First-principles data

Formula  Case  Functional  Remark  0 K thermochemical limit for the reaction [eV]
ionizing collision of an electron with a free CHFClBr molecule producing CFClBr + H⁺ + 2e  -  ωB97M-V//ωB97X-D3(BJ)  -  17.57
dissociative electron capture by gaseous ZrCl3(OCH2CF3) to give ZrCl2(OCH2CF3) + Cl⁻  -  B2GP-PLYP-D3(BJ)//ωB97X-D3(BJ)  not checked against measurements  1.50
gas-phase dissociative electron attachment e⁻ + C5Me5 → C9H12 (SMILES CC1=C(C)C(C)=C(C)[C]1) + CH3⁻  parent molecule: pentamethylcyclopentadienyl radical  PBE0-D3(BJ)//ωB97X-D3(BJ)  not checked against measurements  4.52
gas-phase ion-pair formation e⁻ + BCl2(OtBu) → BCl(OtBu)⁺ + Cl⁻ + e⁻  -  ωB97M-V//ωB97X-D3(BJ)  not checked against measurements  7.51
gas-phase dissociative electron attachment e⁻ + Mg(NH2)(NEtMe) → Mg(NEtMe)⁻ + NH2  -  r2SCAN-D4//ωB97X-D3(BJ)  not checked against measurements  2.36
gas-phase dissociative electron attachment e⁻ + InH(OiPr) → In(OiPr)⁻ + H  -  ωB97M-V//ωB97X-D3(BJ)  not checked against measurements  0.73
process e⁻ + Rh(SiH3)(CO)2 → Rh(CO)2⁻ + SiH3 (DEA, gas phase)  -  CCSD(T)//ωB97X-D3(BJ)  not checked against measurements  0.78
ion-pair production in the gas phase (e + HfCl2(NH2)2 → HfCl(NH2)2⁺ + Cl⁻ + e)  -  CCSD(T)//ωB97X-D3(BJ)  not checked against measurements  8.30
ionizing collision of an electron with a free SnH3(OH) molecule producing SnH2(OH) + H⁺ + 2e  -  B2GP-PLYP-D3(BJ)//ωB97X-D3(BJ)  not checked against measurements  16.65
process e⁻ + P(SH)3 → P(SH)2⁻ + SH (DEA, gas phase)  -  ωB97M-V//ωB97X-D3(BJ)  not checked against measurements  0.91
the gas-phase dissociative ionization e⁻ + Rh(acac)2 → Rh(acac) + acac⁺ (rearranged) + 2 e⁻  acac: acetylacetonato  r2SCAN-D4//ωB97X-D3(BJ)  not checked against measurements; a ground state's spin is unsure  12.66
gas-phase dissociative electron attachment e⁻ + Si(NHtBu)2 → Si(NHtBu)⁻ + NHtBu  -  PBE0-D3(BJ)//ωB97X-D3(BJ)  not checked against measurements; a ground state's spin is unsure  3.66
gas-phase dissociative ionization e⁻ + Hf(CH2Ph)Cl3 → Hf(CH2Ph)Cl2 + Cl⁺ + 2 e⁻  -  B2GP-PLYP-D3(BJ)//ωB97X-D3(BJ)  not checked against measurements  18.04
the gas-phase dissociative ionization e⁻ + OsMe2 → OsMe + CH3⁺ + 2 e⁻  -  CCSD(T)//ωB97X-D3(BJ)  not checked against measurements  12.44
gas-phase dissociative ionization e⁻ + ZrEt → Zr + C2H5⁺ + 2 e⁻  -  CCSD(T)//ωB97X-D3(BJ)  not checked against measurements; a ground state's spin is unsure; an atom's spin-orbit lowering may be too small  10.48
the gas-phase dissociative ionization e⁻ + CuCp → Cu + Cp⁺ + 2 e⁻  -  B2GP-PLYP-D3(BJ)//ωB97X-D3(BJ)  not checked against measurements  10.55
C2H4⁺ + Mo(CO)4 + 2e⁻ fragmentation channel of gas-phase Mo(C2H4)(CO)4 under electron impact  -  r2SCAN-D4//ωB97X-D3(BJ)  not checked against measurements  11.50
the gas-phase dissociative ionization e⁻ + CoCp(PH3) → CoCp + PH3⁺ + 2 e⁻  -  r2SCAN-D4//ωB97X-D3(BJ)  not checked against measurements  11.57
the gas-phase dissociative ionization e⁻ + La(tBu)Cl2 → LaCl2⁺ + tBu + 2 e⁻  -  PBE0-D3(BJ)//ωB97X-D3(BJ)  not checked against measurements  8.33
gas-phase dissociative electron attachment e⁻ + MoMeCl5 → MoMeCl4 + Cl⁻  -  PBE0-D3(BJ)//ωB97X-D3(BJ)  not checked against measurements  -2.23
gas-phase electron–Nb(O)H3 collision process yielding the NbH3⁺ fragment ion, a neutral O atom and 2 free electrons  -  B2GP-PLYP-D3(BJ)//ωB97X-D3(BJ)  not checked against measurements  16.20
gas-phase dissociative electron attachment e⁻ + Co(allyl)(CO)2 → Co(CO)2⁻ + allyl  -  PBE0-D3(BJ)//ωB97X-D3(BJ)  not checked against measurements; the double hybrid and the other functionals disagree; a ground state's spin is unsure  1.56
electron-attachment-induced fragmentation of vapor-phase WCl2(OH) into WCl(OH)⁻ and neutral Cl  -  PBE0-D3(BJ)//ωB97X-D3(BJ)  not checked against measurements  3.29
electron-impact ion-pair formation from gas-phase HOI giving I⁺ and OH⁻  -  B2GP-PLYP-D3(BJ)//ωB97X-D3(BJ)  not checked against measurements  10.44